Within DFT-HSE06, a regular O atom (as a self-trapping site) near the interface of SiO2 on Si3N4 (at a depth of 1.7 Å in amorphous SiO$_{2}$ from interface 2, 2-fold coordinated by Si) (remark: one site in one model; shallow levels aren't counted) is found to have a stable charge state q for any E$_{F}$ in the a-Si$_{3}$N$_{4}$ gap of 0.00 e.